formula; symmetry; method; shear modulus (Hill average) [GPa]; Young's modulus (Hill average) [GPa]; elastic constant C11 [GPa]; elastic constant C12 [GPa]; elastic constant C44 [GPa]
K₃SbTe₄; I-43m; PBEsol; 3.96; 10.80; 24.52; 7.36; 2.22